| Compound | Theory | Remark | Gibbs free energy change on adsorption (harmonic) at 200 °C and 10 Pa [eV] | Gibbs free energy change on adsorption (harmonic) at 300 °C and 10 Pa [eV] | Gibbs free energy change on adsorption (harmonic) at 400 °C and 10 Pa [eV] |
|---|---|---|---|---|---|
| Al(CH3)I2 adsorbed on the Al/Cu-terminated (001) surface of η2-CuAl, indexed with b < c < a | r²SCAN+rVV10//rev-vdW-DF2 | the same calculation in rev-vdW-DF2 missed its lab check on binding energies | -1.01 | -0.73 | -0.46 |
| Al(CH3CH(CH2)CH3)2Cp adsorbed on Al/Cu-terminated θ-CuAl2(101) | rev-vdW-DF2 | this method missed its lab check on binding energies | 0.03 | 0.34 | 0.63 |